HSE06 on r2SCAN geometries gives a Zn atom (bonded to 5 O at 1.95 to 2.33 Å) in gallium zinc oxide (amorphous, 1 Ga per 1 Zn) (defect-free, quenched sample 6) (remark: such values missed their lab check; a learned potential made the glass) a C_Q (e²qQ/h) of ⁶⁷Zn of 16.5 MHz.
HSE06 on r2SCAN geometries predicts that a Zn atom (bonded to 4 O at 1.90 to 2.03 Å) in amorphous indium gallium zinc oxide with an atomic ratio of In:Ga:Zn = 2:1:3 (defect-free, quenched sample 3) (remark: such values missed their lab check; a learned potential made the glass) has a C_Q (e²qQ/h) of ⁶⁷Zn of 26.9 MHz.
LAK on r2SCAN geometries gives a Zn atom (bonded to 5 O; 2.90 Å from the defect) at an O vacancy holding one H (charge -1; as H on metal; the missing O was bonded to 2 In, 1 Ga and 1 Zn; nearest metals Ga at 1.6 Å, In at 2.1 Å, In at 2.2 Å, Zn at 2.9 Å and Zn at 3.0 Å) in amorphous indium gallium zinc oxide with an atomic ratio of In:Ga:Zn = 3:2:1 (remark: such values missed their lab check; a learned potential made the glass; it may ionize in a larger cell; metals trap two of the electrons, and in HSE06 such forms are almost never as stable as charge +1) a C_Q (e²qQ/h) of ⁶⁷Zn of 31.0 MHz.
DFT-r2SCAN predicts that a Zn atom (bonded to 5 O; 3.38 Å from the defect) at an O vacancy (charge +2; the missing O was bonded to 2 Ga and 1 Zn; nearest metals Ga at 2.0 Å, Zn at 2.5 Å, Zn at 3.1 Å, Ga at 3.2 Å and Zn at 3.4 Å) in amorphous indium gallium zinc oxide with an atomic ratio of In:Ga:Zn = 1:3:6 (remark: such values missed their lab check; a learned potential made the glass; includes a lasting rearrangement of the glass) has a C_Q (e²qQ/h) of ⁶⁷Zn of -17.1 MHz and an asymmetry parameter η of the electric field gradient tensor of 0.67.